Calculated properties

We ran r²SCAN+rVV10 on the HoAu3N20O56(1-10) surface (space group P-1, no. 2) (remark: perhaps lowered by a distortion) and found that its surface energy per unit area is 0.2 J/m².